{"compound": "gate stack of 2 nm HfO2 on 1.3 nm SiO2 with isolated Zr dopants in the HfO2", "method": "hybrid DFT (HSE06)", "binding energy (BE) [eV]": 0.000}
{"compound": "LaNaGe", "space_group": "Pnma, #62", "method": "DFT (r2SCAN)", "net spin moment [μB/atom]": 0.00}
{"compound": "Sn2La2O7 pyrochlore", "system": "neutral O-site vacancy", "method": "DFT (r2SCAN)", "vacancy-induced Δμ_tot [Bohr magnetons]": 0.00}
{"compound": "SiC: 4H-SiC with 2 C and 3 O added, in charge state −1, structure fe5ef5", "method": "Our DFT code (PBEsol)", "net change in energy since the start [eV]": 2.73}
{"compound": "Ga2Pd6P", "space_group": "P-62m, #189", "method": "BEEF-vdW", "average volume per atom [A^3/atom]": 15.2}
{"compound": "UAcO4", "space_group": "C2/m, #12", "method": "r2SCAN, with faces that PET-OMat relaxed and DFT didn't", "E_form (5 nm NP, MLFF-only slab relaxation) [eV/atom]": -3.637}
{"compound": "TiTe3", "space_group": "P21/m, #11", "method": "rev-vdW-DF2", "density of states at the Fermi level [per eV per atom]": 0.397}
{"compound": "TiZr3CsN5(0001) slab", "space_group": "R3m, #160", "system": "another cut", "method": "r2SCAN+rVV10", "E_surf [J m⁻²]": 1.38}
{"compound": "B-type Y2O3", "method": "hybrid DFT (HSE06)", "theoretical Eg^dir [eV]": 5.82, "experiment": "Y2O3 (Ia-3): band gap = 5.6 eV (approximate)"}
{"compound": "H–Si–O–Si(NH)–H dimer structure under −1% strain", "method": "r2SCAN ΔSCF with a full core hole", "Si 2p chemical shift for the left atom [eV]": 1.17, "Si 2p binding energy shift of the right atom [eV]": 1.37}
{"compound": "Ba2CdAs2", "space_group": "Cmc21", "method": "hybrid DFT (HSE06)", "theoretical Eg^dir [eV]": 1.02}
{"compound": "SnS doped to 10^18.68 cm⁻³ with sodium and grown at 340 °C with the anion chemical potential a fraction 1 of the way from the anion-poor to the anion-rich limit", "method": "VASP (PBEsol with hybrid band edges)", "remark": "an upper limit", "log₁₀ of the concentration of compensating charges in cm⁻³": 12}